First-principles data

r²SCAN+rVV10 predicts that thallium trichlorostannate in No. 148 has a calculated widest DOS gap near the Fermi level EF of 3.655 eV and a calculated HOMO-LUMO energy gap ΔEHL of 3.655 eV.
optB88-vdW predicts that Cd substituting for In in In2Al3P5 in C2 (1 in 6) has a calculated widest DOS gap near the Fermi level EF of 1.716 eV and a calculated HOMO-LUMO energy gap ΔEHL of 0.000 eV.
MS1 gives Be substituting for In in corundum-type In2O3 in R-3c (1 in 12) a calculated widest DOS gap near the Fermi level EF of 1.283 eV and a calculated HOMO-LUMO energy gap ΔEHL of 0.000 eV. Experiment gives undoped In2O3 (corundum type, R-3c) a band gap of 3.0 eV (approximate).
HISS gives ordered GaTe0.125Se0.875 in No. 1 a calculated widest DOS gap near the Fermi level EF of 2.019 eV and a calculated HOMO-LUMO energy gap ΔEHL of 2.019 eV.
HSE06 predicts that a neutral Tl-on-Cs antisite in CsTlO2 in R-3m (28-atom cell) has a calculated widest DOS gap near the Fermi level EF of 1.954 eV and a calculated HOMO-LUMO energy gap ΔEHL of 1.954 eV.
HSE06 predicts that Ag on the Hg site (site 3 of 3) in ordered Hg0.75Zn0.25Te in No. 160 (1 out of 12) has a calculated widest DOS gap near the Fermi level EF of 0.286 eV and a calculated HOMO-LUMO energy gap ΔEHL of 0.000 eV.
HSE06 gives In4AlAs4Sb in No. 119 a calculated widest DOS gap near the Fermi level EF of 0.488 eV and a calculated HOMO-LUMO energy gap ΔEHL of 0.488 eV.
HISS+SOC predicts that a neutral S vacancy (site 1 of 3) in MgAg2GeS4 in No. 31 (periodic cell with 32 atoms) has a calculated widest DOS gap near the Fermi level EF of 2.896 eV and a calculated HOMO-LUMO energy gap ΔEHL of 2.896 eV.
HSE06 predicts that InGa3PAs3 in No. 160 has a calculated widest DOS gap near the Fermi level EF of 0.878 eV and a calculated HOMO-LUMO energy gap ΔEHL of 0.878 eV.
DD-r²SCANH predicts that the cadmium zinc selenide Cd5ZnSe6 in No. 156 has a calculated widest DOS gap near the Fermi level EF of 1.719 eV and a calculated HOMO-LUMO energy gap ΔEHL of 1.719 eV.
DD-PBE0 gives GaAlTeSe in P3m1 a calculated widest DOS gap near the Fermi level EF of 1.415 eV and a calculated HOMO-LUMO energy gap ΔEHL of 1.415 eV.
optB86b-vdW predicts that potassium monoferrite in No. 122 has a calculated widest DOS gap near the Fermi level EF of 1.377 eV and a calculated HOMO-LUMO energy gap ΔEHL of 1.377 eV.